First-principles data

[LAK on r²SCAN geometries] amorphous Ga2O3, Ga atom (neighbours O at 1.82, 1.85, 1.90, 1.92 and 2.25 Å; nearest metal Ga at 2.82 Å; 4.59 Å from the defect) at an O vacancy (charge +1; the missing O was bonded to 3 Ga; nearest metals Ga at 1.9 Å, Ga at 2.2 Å, Ga at 2.6 Å, Ga at 2.7 Å and Ga at 2.9 Å) (remark: not checked against measurements; a learned potential made the glass; the isotropic part lacks core polarization; this form is never the stable one in HSE06): isotropic ⁶⁹Ga hyperfine coupling = 123 MHz, principal ⁶⁹Ga hyperfine value (smallest in size) = 118 MHz, principal ⁶⁹Ga hyperfine value (middle in size) = 119 MHz, principal ⁶⁹Ga hyperfine value (largest in size) = 132 MHz
[ωB97X-D3(BJ)] gaseous P(CF3)3⁻, doublet, anion of: tris(trifluoromethyl)phosphine: Hirshfeld charge on the P atom = -0.14 e, least positive Hirshfeld charge on one trifluoromethyl ligand = -0.32 e, most positive Hirshfeld charge on one trifluoromethyl ligand = -0.23 e, Hirshfeld spin population on the P atom = 0.52, lowest Hirshfeld spin population on one trifluoromethyl ligand = 0.03, highest Hirshfeld spin population on one trifluoromethyl ligand = 0.23
[RPBE//PBE0-D3(BJ)] gas-phase reaction Ru3(CO)12 → Ru3(CO)11 + CO (remark: the same calculation in ωB97M-V missed its lab check): reaction enthalpy at 298 K = 105.3 kJ/mol
[HSE06 on r²SCAN geometries] amorphous In-Ga-Zn-O (In:Ga:Zn = 1:3:2), Ga atom (with a share of the trapped electrons; neighbours O at 1.86, 1.97, 1.99 and 1.99 Å; nearest metal In at 2.78 Å; 1.85 Å from the defect) at an O vacancy (charge 0; the missing O was bonded to 2 In and 1 Ga; nearest metals In at 1.6 Å, Ga at 1.9 Å, In at 2.0 Å, Ga at 3.2 Å and Ga at 3.2 Å) (remark: such values missed their lab check; a learned potential made the glass; the sign means little, as η is near 1): quadrupole coupling C_Q of ⁷¹Ga = 5.8 MHz, field-gradient asymmetry η = 0.93
[HSE06] sinoite (Si₂N₂O), Zn_{Si} defect, charge -1, spin 1/2, about C1 symmetry, nucleus: Si with 1 O at 1.62 Å and 3 N at 1.71 to 1.73 Å, 1.73 Å from the atom with the most spin, the lower in isotropic coupling's size of 2 such: net spin on the atom (in its Voronoi cell) = 0.005 electrons, net s spin on the atom (in its PAW sphere) = -0.003 electrons, net p spin on the atom (in its PAW sphere) = -0.007 electrons, net d spin on the atom (in its PAW sphere) = 0.007 electrons
[HSE06 ΔSCF on r²SCAN+rVV10 geometries] bare α-Al2O3(0001), Cl atom (bonded to Hf, and to Al of the surface; Cl-Hf 2.56 Å, Cl-surface Al 2.29 Å) of intact adsorbed HfCl4, coverage 0.73 per nm² (remark: its lab check passed, but had no case like this; at best metastable, as a reacted form is lower): core-level Cl 2p3/2 binding energy (from the vacuum level of the adsorbate-free surface, calibrated to one measured line) = 205.15 eV
[HSE06-D3(BJ)//r²SCAN+rVV10] (2×1)-reconstructed Si₀.₅Ge₀.₅(100) surface with each dimer atom capped by a single hydrogen atom, reaction Si-H* + Zr(NMe2)4 → Si-Zr(NMe2)3* + HNMe2 (ligand exchange on a hydrogen-ended surface), 1.22 nm² slab cell (remark: not checked against measurements; a lower path may exist; one random arrangement of the alloy): activation barrier (from the adsorbed state) = 0.49 eV, transition-state energy (relative to the separated reactants) = -0.34 eV, reverse barrier (from the adsorbed products) = 0.49 eV, overall barrier (largest rise from any state to a later one, desorption included) = 0.49 eV
[PBEsol] OH-terminated Si(111) (one OH per surface Si atom), band of the Si-O stretch of OH bonded to Si (mixed with the motion of the slab's own bonds; one mode per cell), lateral cell size 1.2 nm² (remark: not checked against measurements; an idealized termination): infrared intensity (per cell, field normal to the surface) = 330 km/mol
[r²SCAN on r²SCAN+rVV10 geometries] dried amorphous SiO2, with strained, exposed Si and 1.4 free OH per nm², surface Si atom (bonded to 3 O, and to O of the adsorbate; 1.3 Å below the adsorbate-free surface's top heavy atom) beside reacted MoOCl4 (inserted into a surface Si-O bond), coverage 0.69 per nm² (remark: one small patch, and a learned potential made the glass; the surface is metastable, as it has a lower form; other products may be lower): Bader charge of Si (ground state) = 3.23 e, Bader charge of Si (with the core hole, counting its charge) = 3.47 e
[ωB97M-V//PBE0-D3(BJ)] gas-phase reaction ZnMe2(SMe2) → ZnMe2 + Me2S (remark: not checked against measurements): bond dissociation enthalpy at 298 K = 22.0 kJ/mol, Gibbs energy of reaction at 298 K and 1 bar = -17 kJ/mol, Gibbs energy of reaction at 500 K and 1 bar = -46 kJ/mol, Gibbs energy of reaction at 700 K and 1 bar = -74 kJ/mol
[ωB97M-V/SMD//B3LYP-D4] first intermediate in the aqueous cleavage of the Si-N bond of Si(SiH3)(NH2)2-NHSiH3 (a cluster model of silicon-rich nitride) by acid hydrolysis with H3O⁺, 3 further explicit waters, etchant at 1 mol/L, associative path; at this point: adduct: Si-N Wiberg bond order (bond to the leaving group) = 0.79, intrinsic atomic orbital charge on the central Si = 1.35 e, intrinsic atomic orbital charge on the leaving N = -1.17 e, Si-O Wiberg bond order (new bond) = 0.40
[scalar-relativistic MP2] an isolated pair of neutral Ru and Lu atoms, lowest electronic state found, head-on collision, by centre-of-mass energy (remark: not checked against measurements): distance of closest approach (at 100 eV) = 1.132 Å, distance of closest approach (at 300 eV) = 0.927 Å
[r²SCAN-D4//PBE0-D3(BJ)] the gas-phase reaction HfMe4 + H2O → HfMe3(OH) + CH4 (remark: not checked against measurements): reaction enthalpy at 298 K = -189.8 kJ/mol
[DD-r²SCAN] wurtzite GaN [P63mc], Li on Ga's site, net spin 2 μB at charge 0 and 1 μB at charge -1 (remark: from an extrapolated curve; such values missed their lab check): relaxation energy (charge 0, from the geometry of charge -1) = 0.57 eV, Huang Rhys factor (charge 0, from the geometry of charge -1) = 14
[B2GP-PLYP-D3(BJ)//ωB97X-D3(BJ)] gaseous GaH3(thf), name: trihydrido(tetrahydrofuran)gallium (remark: not checked against measurements; the ion is at best metastable): anion vertical detachment energy (the anion is in loosely held pieces) = 1.13 eV
[rev-vdW-DF2 with HSE06 band edges] molybdenite (MoS₂) [P6₃/mmc], Cuᵢ defect, chemical potentials referenced to the elemental phases (remark: a lower state may be missing; not checked against measurements): formation energy with Fermi level in mid gap = 1.00 eV, most stable charge with Fermi level in mid gap = 1 e
[optB88-vdW on rev-vdW-DF2 geometries] unmodified ruthenium (0001), ordered monolayer of the alcohol C18H38O (R-OH → RO* + ½ H2, R = octadecyl), surface density 4.54 molecules per nm², 2 in each cell (remark: this kind of calculation missed its lab check; such changes were mostly too negative; noisy by about 0.05 eV): change in work function on coating = -1.80 eV
[r2SCAN] amorphous In-Ga-Zn-O (In:Ga:Zn = 4:1:1), O atom (bonded to 3 In and 1 Zn; 3.87 Å from the defect) at interstitial H (charge -1; as H on metal; nearest metals In at 1.8 Å, In at 2.0 Å, In at 2.4 Å, In at 3.2 Å and In at 3.6 Å) (remark: not checked against measurements; a learned potential made the glass; the structure isn't a minimum in HSE06; usually not the lowest form at this charge; includes a lasting rearrangement of the glass; without the cell's charged background, about 0.2 eV higher per unit of positive charge; with the core hole its sign may differ): initial-state O 1s binding-energy shift (relative to its element's mean in the defect-free film) = -0.22 eV, initial-state O 1s binding-energy shift (relative to the same atom without the defect) = -0.07 eV
[rev-vdW-DF2] InMe3 adsorbed on Mo(110), with half a layer of O in threefold hollows (2×1), intact molecule, surface coverage 0.89 nm^-2 (remark: not checked against measurements; at best metastable, as a reacted form is lower in r2SCAN+rVV10): adsorption energy (negative if bound) = -0.79 eV
[ωB97M-V//ωB97X-D3(BJ)] gaseous W(CO)(N2), name: carbonyl(dinitrogen)tungsten (remark: not checked against measurements; a ground state's spin is unsure; spin-contaminated): adiabatic electron affinity = 1.49 eV
[HSE06 + transition-state theory with r²SCAN prefactors] interstitial H in non-crystalline In-Ga oxide of metal ratio In:Ga = 1:5, model 1 (180 atoms/cell) (remark: a learned potential made the glass; the activation energy is too high, to judge by measurements): log10 of the defect's diffusivity in cm²/s (at 100 °C, Fermi level at the conduction band minimum, with trapping at charge -1) = -20.4, log10 of the defect's diffusivity in cm²/s (at 200 °C, Fermi level at the conduction band minimum, with trapping at charge -1) = -16.4, log10 of the defect's diffusivity in cm²/s (at 300 °C, Fermi level at the conduction band minimum, with trapping at charge -1) = -13.7, log10 of the defect's diffusivity in cm²/s (at 400 °C, Fermi level at the conduction band minimum, with trapping at charge -1) = -11.9
[HSE06] Y,Gd-codoped t-HfO₂ (P42/nmc) with 3.12% Y and 3.12% Gd on the cation sublattice and 1.56% of O sites vacant for charge compensation, 0 GPa, Hf₃₀YGdO₆₃ quasirandom supercell, single configuration (remark: not checked against measurements; the tetragonal cell is distorted, and is tetragonal only on average): mean optical permittivity = 4.39
[r²SCAN+rVV10] Au_5 cluster adsorbed on W(110), no chemical reaction with the support (remark: this method missed its lab check): energy of the heaped or upright form less the flat-lying form = 0.74 eV
[HSE06 on r²SCAN geometries] amorphous In-Ga-Zn-O (In:Ga:Zn = 1:1:2), O atom (bonded to 1 Ga and 2 Zn; to 1 In, 1 Ga and 2 Zn without the defect; 3.04 Å from the defect) at an O vacancy holding two H (charge +2; as one H on metal and a hydroxyl; the missing O was bonded to 3 In and 1 Zn; nearest metals Zn at 1.9 Å, In at 2.0 Å, In at 2.3 Å, In at 2.9 Å and Zn at 3.7 Å) (remark: such values missed their lab check; a learned potential made the glass): quadrupole coupling C_Q of ¹⁷O = 3.00 MHz